DFT results

filled skutterudite LaFe4P12 by r2SCAN => average La vibrational frequency ωav 114 cm^-1, average Fe vibrational frequency ωav 287 cm^-1, average P vibrational frequency ωav 320 cm^-1
gamma-GaSe by r2SCAN+rVV10 => average Ga vibrational frequency ωav 173 cm^-1, average Se vibrational frequency ωav 155 cm^-1
Ag2HgSnSe2S2 in Fmm2 by r2SCAN+rVV10 => arithmetic mean of the phonon frequencies 138 cm^-1, first-moment Debye temperature 265 K, largest phonon band gap 45 cm^-1, ZPE 25.7 meV atom⁻¹, constant-volume specific heat capacity at 298 K 0.250 J/(g K)
R-Nb2O5 in C2/m by r2SCAN => average Nb vibrational frequency ωav 262 cm^-1, average O vibrational frequency ωav 428 cm^-1
Ba3Mg2Cu2P4 in P-3m1 by r2SCAN => arithmetic mean of the phonon frequencies 173 cm^-1, first-moment Debye temperature 332 K, largest phonon band gap 0 cm^-1, ZPE 32.1 meV atom⁻¹, constant-volume specific heat capacity at 298 K 0.360 J/(g K)
Ti5P3 in P6_3/mcm by r2SCAN => average Ti vibrational frequency ωav 232 cm^-1, average P vibrational frequency ωav 308 cm^-1
Mg2CrWO6 in P1 by r2SCAN+U => average Mg vibrational frequency ωav 328 cm^-1, average Cr vibrational frequency ωav 310 cm^-1, average W vibrational frequency ωav 187 cm^-1, average O vibrational frequency ωav 462 cm^-1
Mn(CO3)2 in P2_1/c by r2SCAN+U => average Mn vibrational frequency ωav 332 cm^-1, average C vibrational frequency ωav 982 cm^-1, average O vibrational frequency ωav 546 cm^-1
BaMg2Se3 in Immm by r2SCAN+rVV10 => average Ba vibrational frequency ωav 73 cm^-1, average Mg vibrational frequency ωav 228 cm^-1, average Se vibrational frequency ωav 125 cm^-1
FePt3O8 in P63mc by r2SCAN => arithmetic mean of the phonon frequencies 392 cm^-1, first-moment Debye temperature 752 K, largest phonon band gap 33 cm^-1, ZPE 72.9 meV atom⁻¹, constant-volume specific heat capacity at 298 K 0.284 J/(g K)
Ca3BiP in Pnma by r2SCAN+rVV10 => average Ca vibrational frequency ωav 157 cm^-1, average Bi vibrational frequency ωav 61 cm^-1, average P vibrational frequency ωav 245 cm^-1
ZnMnCr4Te8 in F-43m by r2SCAN+rVV10 => average Zn vibrational frequency ωav 131 cm^-1, average Mn vibrational frequency ωav 166 cm^-1, average Cr vibrational frequency ωav 209 cm^-1, average Te vibrational frequency ωav 114 cm^-1
CaAs2O6 in P6_3/mcm by r2SCAN => average Ca vibrational frequency ωav 210 cm^-1, average As vibrational frequency ωav 323 cm^-1, average O vibrational frequency ωav 513 cm^-1
FeTe in Cmme by r2SCAN+rVV10 => average Fe vibrational frequency ωav 181 cm^-1, average Te vibrational frequency ωav 111 cm^-1
NbP in I4_1md by r2SCAN => average Nb vibrational frequency ωav 213 cm^-1, average P vibrational frequency ωav 333 cm^-1
CoNb2S6 in P-1 by r2SCAN+rVV10 => average Co vibrational frequency ωav 205 cm^-1, average Nb vibrational frequency ωav 199 cm^-1, average S vibrational frequency ωav 274 cm^-1
GdFe4B in P6/mmm by r2SCAN => average Gd vibrational frequency ωav 113 cm^-1, average Fe vibrational frequency ωav 214 cm^-1, average B vibrational frequency ωav 489 cm^-1
Dy4Rh7Ge6 in Im-3m by r2SCAN => average Dy vibrational frequency ωav 106 cm^-1, average Rh vibrational frequency ωav 159 cm^-1, average Ge vibrational frequency ωav 184 cm^-1
KSr4(BO3)3 in Ama2 by r2SCAN => average K vibrational frequency ωav 120 cm^-1, average Sr vibrational frequency ωav 149 cm^-1, average B vibrational frequency ωav 887 cm^-1, average O vibrational frequency ωav 447 cm^-1
ZnNbF6 in P312 by r2SCAN => average Zn vibrational frequency ωav 180 cm^-1, average Nb vibrational frequency ωav 247 cm^-1, average F vibrational frequency ωav 287 cm^-1
Tl2Sn2S3 in C2/c by r2SCAN+rVV10 => average Tl vibrational frequency ωav 47 cm^-1, average Sn vibrational frequency ωav 93 cm^-1, average S vibrational frequency ωav 197 cm^-1
cubic double perovskite Ba2ScTaO6 by r2SCAN => average Ba vibrational frequency ωav 107 cm^-1, average Sc vibrational frequency ωav 284 cm^-1, average Ta vibrational frequency ωav 181 cm^-1, average O vibrational frequency ωav 388 cm^-1
MnAl12 in Im-3 by r2SCAN => average Mn vibrational frequency ωav 218 cm^-1, average Al vibrational frequency ωav 243 cm^-1
Ba2MnHfSe5 in Cmc2_1 by r2SCAN+rVV10 => average Ba vibrational frequency ωav 88 cm^-1, average Mn vibrational frequency ωav 165 cm^-1, average Hf vibrational frequency ωav 97 cm^-1, average Se vibrational frequency ωav 135 cm^-1